DFT results

| compound | system | theory | remark | result |
|---|---|---|---|---|
| Si(110), with one H on each top Si atom | etch step (*Si)(*SiH)2SiH + NH3(g) → (*SiH)2SiH(NH2) + *SiH (NH3 breaking the Si-Si back bond), 1.25 nm² cell | r²SCAN+rVV10 | not checked against measurements | ΔE_ads prior to reaction (< 0 when bound) -0.14 eV; ΔE_rxn from isolated reactants to product 0.21 eV; energy change on forming the product from the separated reactants at the most favourable site identified 0.16 eV |
| amorphous SiO2 with a surface OH concentration of 4.1 × 10¹⁴ cm⁻² | etch step (*O)2SiF2 + CH2F2(g) → (*O)SiF3 + *OCH2F (CH2F2 breaking the Si-O back bond; once the site has reacted with 1 HF), Si site with initial bond lengths Si-F 1.57, 1.58 Å and Si-O 1.60, 1.61 Å, breaking the 1.61 Å bond, 1.45 nm² cell | HSE06-D3(BJ)//r²SCAN+rVV10 with a CCSD(T) cluster correction | not checked against measurements; one patch of a glass that a learned potential made; one site of one small amorphous model; the surface is metastable, as it has a lower form | ΔE_ads prior to reaction (< 0 when bound) -0.44 eV; ΔE_rxn from isolated reactants to product -0.41 eV |